Simulation summary

| crystal | space group | functional | resistivity rise at 300 K [% per K] | resistivity at 77 K [μΩ cm] | resistivity of 8nm wire along best of three axes at 300 K [μΩ cm] | current weighted mean free path at 300 K [nm] | Drude lifetime at 300 K [fs] | electronic thermal conductivity by Wiedemann Franz at 300 K [W/(m K)] |
|---|---|---|---|---|---|---|---|---|
| Y<sub>2</sub>BiSb | #166 | DFT-r2SCAN | 0.36 | 4.4 | 120 | 30 | 41 | 28 |
| ZnAl | #166 | DFT-r2SCAN | 0.37 | 0.64 | 9.7 | 17 | 11 | 170 |
| LaNiGa3 | I4mm | DFT-r2SCAN | 0.35 | 4.1 | 38 | 6.4 | 9.2 | 32 |
| SrIrGa<sub>6</sub> | #123 | PBEsol + spin-orbit coupling | 0.35 | 4.8 | 34 | 6.7 | 7.9 | 29 |
| Sc<sub>2</sub>AlSi<sub>2</sub> | #127 | DFT-r2SCAN | 0.41 | 2.4 | 45 | 9.0 | 17 | 27 |
| YNiAl4 | Cmcm | DFT-r2SCAN | 0.38 | 2.2 | 24 | 9.8 | 14 | 41 |
| La<sub>2</sub>Mg<sub>4</sub>NiCu | #38 | DFT-r2SCAN | 0.35 | 8.4 | 44 | 5.9 | 13 | 17 |
| YAg<sub>2</sub>Si<sub>2</sub> | #139 | DFT-r2SCAN | 0.37 | 1.7 | 38 | 19 | 21 | 62 |